Calculated properties

BaPt<sub>3</sub>Ga<sub>2</sub> (space group P6/mmm, hexagonal) by DFT (PBEsol) => lowest optical-branch frequency at the BZ center (negative for an imaginary mode) 48.25 cm-1, phonon resistivity ρ<sub>ph</sub> perpendicular to c at T = 300 K 36.98 μΩ cm, phonon contribution to the c-axis resistivity at 300 K 5.569 μΩ cm, e-ph coupling constant 0.327, electronic mean free path ℓ at 300 K 11.84 nm
beta-krypton(II) fluoride, 0.5 GPa by BEEF-vdW => lowest optical-branch frequency at the BZ center (negative for an imaginary mode) 39.24 cm-1
CoMn<sub>3</sub>B<sub>2</sub> (space group Fmm2, orthorhombic) by hybrid DFT (HSE06) (remark: doubtful) => lowest optical-branch frequency at the BZ center (negative for an imaginary mode) -336.8 cm-1
ZnCdSSe (space group Cm), +1% biaxial strain in the (001) plane by DFT (r2SCAN) => lowest optical-branch frequency at the BZ center (negative for an imaginary mode) 42.51 cm-1, direction-averaged optical dielectric constant 5.892, polarization-averaged long-wavelength refractive index 2.427